1. tetragonal SrMoNiP2(100) in I-4m2, tetragonal, 3.9 Å film: TM work function Φ 4.0 eV